Simulation summary

Crystal, Symmetry, Functional, Result
Sr3NiIr2O9, P-3m1, r²SCAN+U, unscreened plasma frequency 1.89 eV; root mean square (RMS) electron velocity on the Fermi surface 3.03 ×10⁵ m/s; ρ·λ 42.5 ×10⁻¹⁶ Ω m²; lowest plasma frequency ωp 1.13 eV; max. plasma freq. 2.18 eV; figure of merit ρλ along the optimal transport axis 32.4 ×10⁻¹⁶ Ω m²
Ni3Ge2 (nickel germanide), R-3m, r²SCAN, unscreened plasma frequency 2.67 eV; root mean square (RMS) electron velocity on the Fermi surface 2.43 ×10⁵ m/s; ρ·λ 18.3 ×10⁻¹⁶ Ω m²; lowest plasma frequency ωp 2.49 eV; max. plasma freq. 3.00 eV; figure of merit ρλ along the optimal transport axis 15.1 ×10⁻¹⁶ Ω m²
intermetallic Nb12Ga3Sn, Pmmm, r²SCAN, unscreened plasma frequency 3.07 eV; root mean square (RMS) electron velocity on the Fermi surface 2.18 ×10⁵ m/s; ρ·λ 12.5 ×10⁻¹⁶ Ω m²; lowest plasma frequency ωp 2.98 eV; max. plasma freq. 3.13 eV; figure of merit ρλ along the optimal transport axis 12.0 ×10⁻¹⁶ Ω m²
Rh2PdSn4, C2/m, r²SCAN, unscreened plasma frequency 4.18 eV; root mean square (RMS) electron velocity on the Fermi surface 6.54 ×10⁵ m/s; ρ·λ 19.2 ×10⁻¹⁶ Ω m²; lowest plasma frequency ωp 3.25 eV; max. plasma freq. 4.64 eV; figure of merit ρλ along the optimal transport axis 15.7 ×10⁻¹⁶ Ω m²
Cu2GeSiAs4, I-4, r²SCAN, unscreened plasma frequency 3.89 eV; root mean square (RMS) electron velocity on the Fermi surface 4.76 ×10⁵ m/s; ρ·λ 17.8 ×10⁻¹⁶ Ω m²; lowest plasma frequency ωp 3.78 eV; max. plasma freq. 4.12 eV; figure of merit ρλ along the optimal transport axis 16.3 ×10⁻¹⁶ Ω m²
intermetallic Mg3CuGa3, C2/m, r²SCAN, unscreened plasma frequency 5.62 eV; root mean square (RMS) electron velocity on the Fermi surface 8.43 ×10⁵ m/s; ρ·λ 14.3 ×10⁻¹⁶ Ω m²; lowest plasma frequency ωp 4.75 eV; max. plasma freq. 6.49 eV; figure of merit ρλ along the optimal transport axis 11.2 ×10⁻¹⁶ Ω m²
Sc2V2C3 (scandium vanadium carbide), C2/m, r²SCAN, unscreened plasma frequency 3.13 eV; root mean square (RMS) electron velocity on the Fermi surface 3.03 ×10⁵ m/s; ρ·λ 16.7 ×10⁻¹⁶ Ω m²; lowest plasma frequency ωp 2.21 eV; max. plasma freq. 4.07 eV; figure of merit ρλ along the optimal transport axis 9.92 ×10⁻¹⁶ Ω m²
intermetallic Ta3Mo2, I4/mmm, r²SCAN, unscreened plasma frequency 7.04 eV; root mean square (RMS) electron velocity on the Fermi surface 6.09 ×10⁵ m/s; ρ·λ 6.85 ×10⁻¹⁶ Ω m²; lowest plasma frequency ωp 6.12 eV; max. plasma freq. 7.46 eV; figure of merit ρλ along the optimal transport axis 6.01 ×10⁻¹⁶ Ω m²
intermetallic LaIrCuIn5, Imm2, r²SCAN, unscreened plasma frequency 4.15 eV; root mean square (RMS) electron velocity on the Fermi surface 6.24 ×10⁵ m/s; ρ·λ 19.1 ×10⁻¹⁶ Ω m²; lowest plasma frequency ωp 3.53 eV; max. plasma freq. 4.52 eV; figure of merit ρλ along the optimal transport axis 15.9 ×10⁻¹⁶ Ω m²
Ba3Zr2S6 (barium zirconium sulfide), R-3c, r²SCAN+rVV10, unscreened plasma frequency 1.39 eV; root mean square (RMS) electron velocity on the Fermi surface 2.72 ×10⁵ m/s; ρ·λ 77.8 ×10⁻¹⁶ Ω m²; lowest plasma frequency ωp 0.87 eV; max. plasma freq. 2.08 eV; figure of merit ρλ along the optimal transport axis 40.6 ×10⁻¹⁶ Ω m²
intermetallic SrPdAl3, Pnma, r²SCAN, unscreened plasma frequency 3.55 eV; root mean square (RMS) electron velocity on the Fermi surface 5.40 ×10⁵ m/s; ρ·λ 22.7 ×10⁻¹⁶ Ω m²; lowest plasma frequency ωp 2.69 eV; max. plasma freq. 4.54 eV; figure of merit ρλ along the optimal transport axis 14.9 ×10⁻¹⁶ Ω m²
YMn4B4 (yttrium manganese boride), P2/c, r²SCAN, unscreened plasma frequency 1.36 eV; root mean square (RMS) electron velocity on the Fermi surface 1.59 ×10⁵ m/s; ρ·λ 46.5 ×10⁻¹⁶ Ω m²; lowest plasma frequency ωp 1.16 eV; max. plasma freq. 1.59 eV; figure of merit ρλ along the optimal transport axis 34.7 ×10⁻¹⁶ Ω m²
PuRu3C (plutonium ruthenium carbide), Pm-3m, r²SCAN, unscreened plasma frequency 4.25 eV; root mean square (RMS) electron velocity on the Fermi surface 4.83 ×10⁵ m/s; ρ·λ 15.2 ×10⁻¹⁶ Ω m²
La2CoRhN (lanthanum cobalt rhodium nitride), P4/mmm, r²SCAN, unscreened plasma frequency 2.82 eV; root mean square (RMS) electron velocity on the Fermi surface 4.13 ×10⁵ m/s; ρ·λ 27.0 ×10⁻¹⁶ Ω m²; lowest plasma frequency ωp 2.03 eV; max. plasma freq. 3.95 eV; figure of merit ρλ along the optimal transport axis 14.9 ×10⁻¹⁶ Ω m²
intermetallic Sc2RhPdGa4, Amm2, r²SCAN, unscreened plasma frequency 4.50 eV; root mean square (RMS) electron velocity on the Fermi surface 5.03 ×10⁵ m/s; ρ·λ 13.0 ×10⁻¹⁶ Ω m²; lowest plasma frequency ωp 3.93 eV; max. plasma freq. 5.04 eV; figure of merit ρλ along the optimal transport axis 10.3 ×10⁻¹⁶ Ω m²
intermetallic Mg2Ag5Zn5, C2/m, r²SCAN, unscreened plasma frequency 7.14 eV; root mean square (RMS) electron velocity on the Fermi surface 11.6 ×10⁵ m/s; ρ·λ 11.7 ×10⁻¹⁶ Ω m²; lowest plasma frequency ωp 6.60 eV; max. plasma freq. 7.85 eV; figure of merit ρλ along the optimal transport axis 10.1 ×10⁻¹⁶ Ω m²
MnCuAl2, P4/mmm, r²SCAN, unscreened plasma frequency 4.63 eV; root mean square (RMS) electron velocity on the Fermi surface 6.01 ×10⁵ m/s; ρ·λ 14.5 ×10⁻¹⁶ Ω m²; lowest plasma frequency ωp 4.46 eV; max. plasma freq. 4.71 eV; figure of merit ρλ along the optimal transport axis 14.3 ×10⁻¹⁶ Ω m²
Zr3PdPt2InAl2, Amm2, r²SCAN, unscreened plasma frequency 2.97 eV; root mean square (RMS) electron velocity on the Fermi surface 4.99 ×10⁵ m/s; ρ·λ 28.3 ×10⁻¹⁶ Ω m²; lowest plasma frequency ωp 0.88 eV; max. plasma freq. 4.98 eV; figure of merit ρλ along the optimal transport axis 10.1 ×10⁻¹⁶ Ω m²
intermetallic V3NiIr2, Cmmm, r²SCAN, unscreened plasma frequency 4.98 eV; root mean square (RMS) electron velocity on the Fermi surface 3.80 ×10⁵ m/s; ρ·λ 8.40 ×10⁻¹⁶ Ω m²; lowest plasma frequency ωp 3.82 eV; max. plasma freq. 5.81 eV; figure of merit ρλ along the optimal transport axis 6.67 ×10⁻¹⁶ Ω m²
LaRh5Sb2 (lanthanum rhodium antimonide), Immm, r²SCAN, unscreened plasma frequency 3.52 eV; root mean square (RMS) electron velocity on the Fermi surface 3.62 ×10⁵ m/s; ρ·λ 15.8 ×10⁻¹⁶ Ω m²; lowest plasma frequency ωp 3.14 eV; max. plasma freq. 4.10 eV; figure of merit ρλ along the optimal transport axis 12.4 ×10⁻¹⁶ Ω m²
Yb2PdGe6 (ytterbium palladium germanide), Amm2, r²SCAN, unscreened plasma frequency 3.74 eV; root mean square (RMS) electron velocity on the Fermi surface 4.27 ×10⁵ m/s; ρ·λ 17.1 ×10⁻¹⁶ Ω m²; lowest plasma frequency ωp 1.92 eV; max. plasma freq. 4.40 eV; figure of merit ρλ along the optimal transport axis 12.5 ×10⁻¹⁶ Ω m²
TiSnSe2, R-3m, r²SCAN, unscreened plasma frequency 4.05 eV; root mean square (RMS) electron velocity on the Fermi surface 5.67 ×10⁵ m/s; ρ·λ 20.8 ×10⁻¹⁶ Ω m²; lowest plasma frequency ωp 1.70 eV; max. plasma freq. 4.81 eV; figure of merit ρλ along the optimal transport axis 15.6 ×10⁻¹⁶ Ω m²
HfCoRu2B (hafnium cobalt ruthenium boride), P4/mmm, r²SCAN, unscreened plasma frequency 3.04 eV; root mean square (RMS) electron velocity on the Fermi surface 3.26 ×10⁵ m/s; ρ·λ 19.6 ×10⁻¹⁶ Ω m²; lowest plasma frequency ωp 3.03 eV; max. plasma freq. 3.05 eV; figure of merit ρλ along the optimal transport axis 19.0 ×10⁻¹⁶ Ω m²
intermetallic Y6Pt13Al4, Im-3m, r²SCAN, unscreened plasma frequency 2.79 eV; root mean square (RMS) electron velocity on the Fermi surface 4.55 ×10⁵ m/s; ρ·λ 30.4 ×10⁻¹⁶ Ω m²
intermetallic Sr3RhGa3, C2/m, r²SCAN, unscreened plasma frequency 2.33 eV; root mean square (RMS) electron velocity on the Fermi surface 2.76 ×10⁵ m/s; ρ·λ 26.8 ×10⁻¹⁶ Ω m²; lowest plasma frequency ωp 1.43 eV; max. plasma freq. 3.04 eV; figure of merit ρλ along the optimal transport axis 16.4 ×10⁻¹⁶ Ω m²
K3LiZn2F9 (potassium lithium zinc fluoride), P-3m1, r²SCAN, unscreened plasma frequency 0.93 eV; root mean square (RMS) electron velocity on the Fermi surface 1.55 ×10⁵ m/s; ρ·λ 92.9 ×10⁻¹⁶ Ω m²; lowest plasma frequency ωp 0.57 eV; max. plasma freq. 1.06 eV; figure of merit ρλ along the optimal transport axis 72.1 ×10⁻¹⁶ Ω m²
Ba2ScGeO6, Fm-3m, r²SCAN, unscreened plasma frequency 1.80 eV; root mean square (RMS) electron velocity on the Fermi surface 1.75 ×10⁵ m/s; ρ·λ 29.0 ×10⁻¹⁶ Ω m²; spin polarisation of the current -100 %
intermetallic La4Mg5, I4/mmm, r²SCAN, unscreened plasma frequency 2.63 eV; root mean square (RMS) electron velocity on the Fermi surface 3.43 ×10⁵ m/s; ρ·λ 26.1 ×10⁻¹⁶ Ω m²; lowest plasma frequency ωp 1.99 eV; max. plasma freq. 2.89 eV; figure of merit ρλ along the optimal transport axis 21.7 ×10⁻¹⁶ Ω m²
La2Pd2Cu3, C2/m, r²SCAN, unscreened plasma frequency 3.89 eV; root mean square (RMS) electron velocity on the Fermi surface 5.15 ×10⁵ m/s; ρ·λ 17.4 ×10⁻¹⁶ Ω m²; lowest plasma frequency ωp 2.54 eV; max. plasma freq. 4.61 eV; figure of merit ρλ along the optimal transport axis 12.7 ×10⁻¹⁶ Ω m²
intermetallic TiNi6Sn, P4/mmm, r²SCAN, unscreened plasma frequency 2.43 eV; root mean square (RMS) electron velocity on the Fermi surface 3.26 ×10⁵ m/s; ρ·λ 30.2 ×10⁻¹⁶ Ω m²; lowest plasma frequency ωp 2.42 eV; max. plasma freq. 2.44 eV; figure of merit ρλ along the optimal transport axis 29.9 ×10⁻¹⁶ Ω m²
Pt5CuZn6, P2/m, r²SCAN, unscreened plasma frequency 6.57 eV; root mean square (RMS) electron velocity on the Fermi surface 10.8 ×10⁵ m/s; ρ·λ 12.8 ×10⁻¹⁶ Ω m²; lowest plasma frequency ωp 5.72 eV; max. plasma freq. 7.93 eV; figure of merit ρλ along the optimal transport axis 9.00 ×10⁻¹⁶ Ω m²
Y2CmN3, P-3m1, r²SCAN, unscreened plasma frequency 1.16 eV; root mean square (RMS) electron velocity on the Fermi surface 4.68 ×10⁵ m/s; ρ·λ 192 ×10⁻¹⁶ Ω m²; lowest plasma frequency ωp 1.08 eV; max. plasma freq. 1.19 eV; figure of merit ρλ along the optimal transport axis 184 ×10⁻¹⁶ Ω m²